Simulation summary

Calculations on C8H23AgN2O5 [No. 2] with r2SCAN+rVV10 yield a stiffness matrix element C$_{44}$ of 7.6 GPa, a stiffness matrix element C$_{55}$ of 7.3 GPa, a stiffness matrix element C$_{66}$ of 7.1 GPa, a stiffness matrix element C$_{14}$ of -2.2 GPa, a stiffness matrix element C$_{15}$ of 2.2 GPa and a stiffness matrix element C$_{16}$ of -2.4 GPa.
With r2SCAN meta-GGA, we obtain for Ba$_3$RuO$_6$ [P2$_1$/c] a stiffness matrix element C$_{44}$ of 15.1 GPa, a stiffness matrix element C$_{55}$ of 18.9 GPa, a stiffness matrix element C$_{66}$ of 38.5 GPa, a stiffness matrix element C$_{15}$ of -12.1 GPa, a stiffness matrix element C$_{25}$ of 14.2 GPa and a stiffness matrix element C$_{35}$ of -10.8 GPa.
With r2SCAN+U, we obtain for Co$_2$(AsO$_4$)(OH) [Pnnm] a stiffness matrix element C$_{11}$ of 103 GPa, a stiffness matrix element C$_{12}$ of 64.2 GPa, a stiffness matrix element C$_{13}$ of 69.1 GPa, a stiffness matrix element C$_{22}$ of 171 GPa, a stiffness matrix element C$_{23}$ of 70.9 GPa and a stiffness matrix element C$_{33}$ of 160 GPa.
With r2SCAN+rVV10, we obtain for C$_{11}$H$_{16}$N$_2$O$_6$Zn [P1] a stiffness matrix element C$_{24}$ of 5.2 GPa, a stiffness matrix element C$_{25}$ of 3.3 GPa, a stiffness matrix element C$_{26}$ of 7.7 GPa, a stiffness matrix element C$_{34}$ of 18.2 GPa, a stiffness matrix element C$_{35}$ of 20.9 GPa and a stiffness matrix element C$_{36}$ of 5.3 GPa.
With r2SCAN meta-GGA, we obtain for Y$_5$Sc$_4$Ga$_4$ [I4/m] a stiffness matrix element C$_{16}$ of 16.1 GPa.
Calculations on La$_3$Ir$_2$ [R$\bar{3}$] with r2SCAN meta-GGA yield a stiffness matrix element C$_{11}$ of 87.7 GPa, a stiffness matrix element C$_{12}$ of 61.2 GPa, a stiffness matrix element C$_{13}$ of 58.3 GPa, a stiffness matrix element C$_{33}$ of 83.5 GPa, a stiffness matrix element C$_{44}$ of 17.5 GPa and a stiffness matrix element C$_{14}$ of -1.9 GPa.
With r2SCAN meta-GGA, we obtain for K$_3$NO$_4$ [Pnma] a stiffness matrix element C$_{44}$ of 24.5 GPa, a stiffness matrix element C$_{55}$ of 23.6 GPa and a stiffness matrix element C$_{66}$ of 26.6 GPa.
Calculations on PrMnGeO5 [P-1] with r2SCAN+U yield a stiffness matrix element C$_{11}$ of 207 GPa, a stiffness matrix element C$_{12}$ of 101 GPa, a stiffness matrix element C$_{13}$ of 82.0 GPa, a stiffness matrix element C$_{22}$ of 225 GPa, a stiffness matrix element C$_{23}$ of 76.8 GPa and a stiffness matrix element C$_{33}$ of 236 GPa.
Calculations on Ta$_2$As [Pnnm] with r2SCAN meta-GGA yield a stiffness matrix element C$_{11}$ of 348 GPa, a stiffness matrix element C$_{12}$ of 131 GPa, a stiffness matrix element C$_{13}$ of 141 GPa, a stiffness matrix element C$_{22}$ of 344 GPa, a stiffness matrix element C$_{23}$ of 173 GPa and a stiffness matrix element C$_{33}$ of 303 GPa.
Calculations on BaGdCuSe$_3$ [Cmcm] with r2SCAN+rVV10 yield a stiffness matrix element C$_{44}$ of 12.0 GPa, a stiffness matrix element C$_{55}$ of 30.9 GPa and a stiffness matrix element C$_{66}$ of 42.8 GPa.
With r2SCAN meta-GGA, we obtain for V2Fe3Pt4 [C2/m] a stiffness matrix element C$_{46}$ of 9.0 GPa.
Calculations on ScTiRh [P4/nmm] with r2SCAN meta-GGA yield a stiffness matrix element C$_{11}$ of 221 GPa, a stiffness matrix element C$_{12}$ of 84.4 GPa, a stiffness matrix element C$_{13}$ of 85.2 GPa, a stiffness matrix element C$_{33}$ of 165 GPa, a stiffness matrix element C$_{44}$ of 65.2 GPa and a stiffness matrix element C$_{66}$ of 57.7 GPa.